HSE06 run on cubic Ga3AlP4 [P-43m], C at an interstitial site (C(i)), an ordered alloy finished: nearest-neighbour distance dNN of C (neighbour: P), charge +2 = 1.75 Å, nearest-neighbour distance dNN of C (neighbour: P), charge +1 = 1.77 Å, nearest-neighbour distance dNN of C (neighbour: P), charge 0 = 1.69 Å, nearest-neighbour distance dNN of C (neighbour: P), charge -1 = 1.75 Å